{"compound": "rhodochrosite (MnCO3)", "method": "BEEF-vdW", "μ_spin(Mn) [μB]": 4.28, "observed": "ordered moment 5 μB (calcite, for Mn)"}